WC gives a (001)-oriented surface of clausthalite (PbSe) (film 9.2 angstroms in thickness) (remark: doubtful: it includes the strain energy of another functional's geometry) a surface formation energy of 0.35 J/m².